First-principles data

r²SCAN gives ordered Ta₀.₅Nb₀.₅Pd₃ (space group P2₁/m, monoclinic) (superlattice with 2/2 periodicity) a mean distance from Nb to its 12 nearest neighbours of 2.788 Å and a mean distance from Ta to its 12 nearest neighbours of 2.783 Å.